Simulation summary

Sr2SiSe4 (space group P21/m, No. 11) | r²SCAN+rVV10 | E_f -1.6 eV/atom